DFT results

| Compound | Space group | Theory | Result |
|---|---|---|---|
| CsRhNpS₃ | P2₁/m | DFT-HSE06 | theoretical energy band gap 0.00 eV |
| Sr₂Au₄Zn₂Ga | I4/mmm | DFT-r2SCAN | unsigned quadrupole coupling constant (QCC) of Zn 0.680 MHz; position of the highest-frequency peak in the zinc NQR spectrum 0.204 MHz; zz component of the Ga electric-field-gradient tensor in its principal axis system 6.30 ×10²¹ V/m²; quadrupole asymmetry parameter for gallium 0.00; unsigned quadrupole coupling constant (QCC) of Ga 26.1 MHz; position of the highest-frequency peak in the gallium NQR spectrum 13.0 MHz |